First-principles data

Crystal	Symmetry	Case	Theory	Remark	Result
hexagonal lanthana	P-3m1, trigonal	Fe substituting for La, charge +1, spin 3, about Cs symmetry, nucleus: Fe with 4 O at 1.90 to 1.92 Å, part of the defect and with the most spin	DFT-HSE06	-	spin density integrated over the atom's Voronoi cell 4.186 electrons; s contribution to the site's PAW-sphere spin magnetisation 0.017 electrons; l = 1 component of the spin population in the atom's PAW sphere 0.056 electrons; d contribution to the site's PAW-sphere spin magnetisation 4.035 electrons
O_i point defect near the interface of a-Al2O3 on a-In3GaZn2O8	-	3.6 Å into the amorphous Al2O3 from interface 1, bonded to 1 Al + 1 In + 1 O at charge +1, bonded to 3 Al at charge -2, Fermi level at the VBM of amorphous In3GaZn2O8, against O2 molecules	HISS	one site in one model; not converged with the cell's size; not checked against measurements	E_form(q = -1) 3.73 eV